Calculations on the ligand transfer F* + AlCl(CH3)2 → CH3* + AlFCl(CH3), which hands CH3 to a top Al atom (originally bonded to 4 F and 2 O) on non-crystalline AlOF (1.39 nm² cell) with RPBE//r2SCAN+rVV10 (remark: not checked against measurements; one site of one small amorphous model; other bonds change too; the starting site has a lower form) yield an adsorption energy of the reactant in the initial state, negative when bound of -1.09 eV.
With HSE06-D3(BJ)//r2SCAN+rVV10 with a ωB97M-V cluster correction, we obtain for the etch step (*O)(*Si)(*SiH)SiH + HCl(g) → (*Si)(*SiH)SiHCl + *OH (HCl breaking the Si-O back bond; O inserted in one of its back bonds) on Si(100)(2×1) with two H atoms per dimer (one on each Si) (1.18 nm² cell) (remark: not checked against measurements) an energy of adsorption before reaction (negative = favourable) of -0.30 eV and an E(product) − E(separated reactants) of 0.51 eV.
With ωB97M-V//r2SCAN+rVV10, we obtain for the ligand transfer F* + SiHCl(CH3)2 → Cl* + SiHF(CH3)2, which hands Cl to a top Al atom (originally bonded to 3 O and 3 F) on fluorinated α-Al2O3 (0001) surface with an F coverage of 15.3 nm⁻² (1.37 nm² cell) (remark: not checked against measurements; a surface atom is also pulled from its site) a ΔE_rxn (separated reactants → adsorbed products, before desorption) of 1.43 eV.
Calculations on a Zn atom (bonded to 4 O; 3.29 Å from the defect) at interstitial H (charge +1; as a hydroxyl; nearest metals Ga at 2.3 Å, In at 2.8 Å, In at 2.9 Å, In at 3.2 Å and In at 3.3 Å) in amorphous InGaZnO4 of low density (5.53 g/cm³) with LAK on r2SCAN geometries (remark: such values missed their lab check; a learned potential made the glass) yield a C_Q(⁶⁷Zn) of -23.2 MHz.
With LAK on r2SCAN geometries, we obtain for a Zn atom (bonded to 4 O; 3.20 Å from the defect) at interstitial H (charge -1; as H on metal; nearest metals Zn at 1.7 Å, In at 1.9 Å, In at 2.8 Å, Zn at 3.0 Å and Zn at 3.2 Å) in amorphous In-Ga-Zn oxide (In:Ga:Zn = 3:1:2) (remark: such values missed their lab check; a learned potential made the glass; usually not the lowest form at this charge; includes a lasting rearrangement of the glass; the sign means little, as η is near 1) a C_Q(⁶⁷Zn) of 15.2 MHz.
Calculations on D022 Al3Ti (D022 structure) with DFT (PBEsol) (remark: not checked against measurements) yield a ballistic conductance per unit area across the (001) plane of 0.499 ×10¹⁵ S/m², a ballistic conductance per unit area across the (100) plane of 0.550 ×10¹⁵ S/m², a ballistic conductance per unit area across the (110) plane of 0.491 ×10¹⁵ S/m², a ballistic conductance per unit area across the (101) plane of 0.545 ×10¹⁵ S/m², a ballistic conductance per unit area across the (111) plane of 0.502 ×10¹⁵ S/m² and a ballistic conductance per area, mean over all planes of 0.523 ×10¹⁵ S/m².
With a collision-limit estimate on r2SCAN-D4//PBE0-D3(BJ), we obtain for the gas-phase reaction Cr(C2H4)(CO)5 → Cr(C2H4)(CO)4 + CO (remark: not checked against measurements) a log10 k∞ (s⁻¹), upper bound, 200 °C of 1.6, a log10 k∞ (s⁻¹), upper bound, 300 °C of 4.5 and a log10 k∞ (s⁻¹), upper bound, 400 °C of 6.6.
Calculations on surface-bound CH3Cl on silicon-terminated tetragonal WSi2(112) with RPBE//rev-vdW-DF2 (remark: the same calculation in rev-vdW-DF2 missed its lab check) yield a binding energy to the surface (negative if bound) of 0.07 eV and a formation energy referenced to gas-phase CH4, HCl and H2 of 1.01 eV.